Gd$_2$Y$_2$O$_4$TeCl$_2$ (I4/mmm)
functional: hybrid DFT (HSE06)
computed band gap: 2.0 eV

LaGdCuTiO$_6$ (P2$_1$)
functional: r2SCAN+U, with HSE06's ε∞
static relative permittivity: 42